compound, functional, remark, activation energy (Ea) relative to the adsorbed reactant state [eV]
splitting of MoN(CO)* into co-products MoN* and CO* on the (110) face of molybdenum, optB88-vdW//rev-vdW-DF2, the same calculation in rev-vdW-DF2 missed its lab check; the saddle is mainly another motion than the bond's breaking; the top lies below the separated reactants or products, 0.54
reaction [CH3][N]1[Si]2[N]([CH3])[C]12[CH3]* → cyclo[C(CH3)(NCH3)N(CH3)Si]* on Ru(10-11), RPBE//rev-vdW-DF2, a bond is so stretched that an adsorbate may be little more than its pieces; further bonds break past the saddle; the top lies below the separated reactants or products, -0.60